Calculated properties

## F-substituted, OH-terminated amorphous SiO<sub>2</sub> (rearranged, 1.4 OH nm⁻² replaced), surface unit cell of 1.45 nm²
r2SCAN+rVV10 results
remark: one patch of a glass that a learned potential made
valence band maximum of the slab's upper half relative to vacuum: -8.37 eV
LUMO energy of the top half of the slab with respect to the vacuum level: -1.95 eV

## amorphous InGaZnO<sub>4</sub>, O atom (bonded to 2 In and 1 Zn; 3.44 Å from the defect) at interstitial H (charge -1; as H on metal; nearest metals In at 1.7 Å, Ga at 2.4 Å, In at 2.6 Å, In at 3.1 Å and In at 3.2 Å)
DFT (r2SCAN) results
remark: such values missed their lab check; a learned potential made the glass; usually not the lowest form at this charge
¹⁷O QCC (C_Q): 3.47 MHz
electric field gradient asymmetry parameter: 0.50